Formula & Space group & System & Theory & Remark & Result \\
\hline
KAu(SO4)2 & C2/c & holes & HSE06+SOC & The holes are so heavy that they may hop rather than move in bands, which the calculation assumes & maximum power factor per unit relaxation time (PF/τ) at 300 K 9.7 ×10¹⁰ W/(m K² s); maximum power factor per unit relaxation time (PF/τ) at 600 K 10 ×10¹⁰ W/(m K² s); maximum power factor per unit relaxation time (PF/τ) at 900 K 9.3 ×10¹⁰ W/(m K² s) \\
monoclinic Mg₂MnS₆Sc₂ & C2/m, #12 & for T = 600 K & r²SCAN & - & size of cubic forces relative to harmonic forces in per cent for classical thermal motion 27; % of heat-carrying phonon scattering from 4ph processes 19; 100 × κC/(κP + κC) 31 \\
MnPt3Se8 & R-3m & at 600 K & r2SCAN+rVV10 & - & v_median of heat carriers along the axis of largest κ 1.9 km/s; median τ of heat-carrying phonons along the κ_max direction 22 ps \\
rhombohedral N₃WY & R3c, #161 & - & r²SCAN & - & Kurtz–Perry effective second-harmonic generation coefficient dKP 48.6 pm/V; max. d_SHG (all polarizations parallel) 82.5 pm/V; Miller's ratio 0.051 pm/V \\